DFT results

DFT-r2SCAN run on barium hafnium lead oxide Ba₃HfPb₂O₉ [P4/mmm] finished: formation enthalpy = -2.5 eV/atom
DFT-r2SCAN run on Ti₃AlC₂ MAX phase (remark: doubtful: it includes the strain energy of another functional's geometry) finished: formation enthalpy = -0.9 eV/atom
DFT-PBE run on barium lead titanium oxide BaPbTi₂O₆ [Amm2] (remark: doubtful: it includes the strain energy of another functional's geometry) finished: formation enthalpy = -2.7 eV/atom
PW91 run on scandium gallium aluminum oxide Sc₂GaAlO₆ [R3] (remark: doubtful: it includes the strain energy of another functional's geometry) finished: formation enthalpy = -3.0 eV/atom
DFT-r2SCAN run on hafnium titanium carbide HfTi₂C₃ [I4/mmm] finished: formation enthalpy = -1.0 eV/atom
MS2 run on scandium silver titanium oxide ScAgTi₂O₆ [I4̄2m] (remark: doubtful: it includes the strain energy of another functional's geometry) finished: formation enthalpy = -2.7 eV/atom
PET-MAD-S 1.6 (machine-learned potential) run on Cs₂AuPCl₆ [P4/mmm] finished: formation enthalpy = -1.2 eV/atom
DFT-PBE run on Zr-Cr-Fe compound Zr₂Cr₃Fe [Amm2] finished: formation enthalpy = -0.1 eV/atom
DFT-PBEsol run on platinum silver tin antimonide Pt₃Ag₃SnSb [Pmm2] finished: formation enthalpy = -0.1 eV/atom
PET-OMat-S+D3(BJ) (machine-learned potential) run on As₂SeTe₂ [R3m] finished: formation enthalpy = 0.0 eV/atom
r2SCAN+rVV10 run on scandium indium aluminum nitride Sc₂In₂AlN₅ [R3m] (remark: doubtful: it includes the strain energy of another functional's geometry) finished: formation enthalpy = -1.2 eV/atom
PBE+D3(BJ) run on rhombohedral LaAlO₃ [R3̄c] (remark: doubtful: it includes the strain energy of another functional's geometry) finished: formation enthalpy = -3.4 eV/atom; vs experiment: formation enthalpy -1801.6 kJ/mol (perovskite, 298 K)
PET-MAD-S 1.6 (machine-learned potential) run on strontium silver silicide SrAgSi₃ [I4mm] finished: formation enthalpy = -0.2 eV/atom
DFT-PBE run on MoTaS2Se2 [P-6m2] (remark: doubtful: it includes the strain energy of another functional's geometry) finished: formation enthalpy = -0.8 eV/atom
DFT-PBE run on W-Ag compound W₆Ag [Fmmm] finished: formation enthalpy = 0.2 eV/atom
DFT-PBE run on molybdenum tin sulfide MoSnS₄ [P3̄m1] (remark: doubtful: it includes the strain energy of another functional's geometry) finished: formation enthalpy = -0.4 eV/atom
PBEsol+D3(BJ)-ATM run on AsSbSe₃ [Pnma] (remark: doubtful: it includes the strain energy of another functional's geometry) finished: formation enthalpy = -0.2 eV/atom
DFT-PBEsol run on barium lanthanum niobium oxide Ba₂LaNbO₆ [C2/m] (remark: doubtful: it includes the strain energy of another functional's geometry) finished: formation enthalpy = -3.1 eV/atom
r2SCAN+rVV10 run on strontium lanthanum indium oxide SrLaInO₄ [I4mm] (remark: doubtful: it includes the strain energy of another functional's geometry) finished: formation enthalpy = -2.9 eV/atom
DFT-r2SCAN run on tantalum niobium silicide Ta₂NbSi₆ [C222] finished: formation enthalpy = -0.5 eV/atom
PET-OMat-S (machine-learned potential) run on In₂BSb₃ [Imm2] finished: formation enthalpy = 0.2 eV/atom
PET-MAD-S 1.6 (machine-learned potential) run on zirconium niobium carbide Zr₃Nb₂C₅ [I4/mmm] finished: formation enthalpy = -0.9 eV/atom
DFT (LDA) run on P-Ti₃AlC finished: formation enthalpy = -0.7 eV/atom
DFT (LDA) run on lanthanum aluminum oxide La₃AlO₆ [R32] (remark: doubtful: it includes the strain energy of another functional's geometry) finished: formation enthalpy = -3.5 eV/atom